## ordered Mo0.25W0.75O2 [Pm-3m]
HSE06 results
volume: 9.9 Å³ per atom

## Rh2NiZn4 [I4/mmm]
HISS results
volume: 14.2 Å³ per atom